Computed values

crystal, space group, case, functional, isomer shift against a source in SmPd3 (Gd) [mm/s], quadrupole coupling (Gd) [mm/s], field gradient Vzz (Gd) [×10²¹ V/m²], field gradient's asymmetry (Gd)
GdCuAl₂, Cmmm, 155Gd Mössbauer spectroscopy, r2SCAN meta-GGA, 0.48, 2.23, 5.06, 0.40
CsGdMgSe₃, Cmcm, 155Gd Mössbauer spectroscopy, r2SCAN+rVV10, 0.51, 3.48, 7.90, 0.48